Simulation summary

We ran PBEsol ΔSCF on r2SCAN geometries on Mg on Ga's site next to Si on Ga's site in zinc-blende GaAs (F-43m) (charge 0, atom: Mg with 4 As at 2.53 to 2.57 Å, part of the defect) (remark: such values missed their lab check, which had only other elements; one k-point can split like atoms by about 0.3 eV; the frozen core may make Mg's shifts 10 to 20% too large) and found that its Mg 2p XPS chemical shift vs. Mg on the Ga site (q = -1) is 0.29 eV. When a vacancy–magnesium defect pair (V$_{\mathrm{N}}$–Mg$_{\mathrm{B}}$) in hexagonal BN (at the measured lattice, charge 0, atom: Mg with 3 N at 1.90 to 2.29 Å and 2 B at 2.44 Å, part of the defect) is calculated with PBEsol ΔSCF on r2SCAN geometries (remark: such values missed their lab check, which had only other elements; the frozen core may make Mg's shifts 10 to 20% too large), the Mg 2p XPS chemical shift vs. Mg on the B site (q = -1) is 1.82 eV. We ran r2SCAN ΔSCF on a magnesium–hafnium defect pair (Mg$_{\mathrm{Al}}$–Hf$_{\mathrm{Al}}$) in rhombohedral LaAlO$_{3}$ (R$\bar{3}$c) (charge 0, atom: Mg with 6 O at 1.95 to 2.01 Å, part of the defect) (remark: such values missed their lab check, which had only other elements; the frozen core may make Mg's shifts 10 to 20% too large) and found that its Mg 2p XPS chemical shift vs. Mg on the Al site (q = -1) is 0.02 eV, its Mg 2p initial-state CLS vs. Mg_Al (q = -1) is 0.04 eV and its final-state contribution to the Mg 2p core-level shift relative to Mg on the Al site in charge state -1 is -0.02 eV.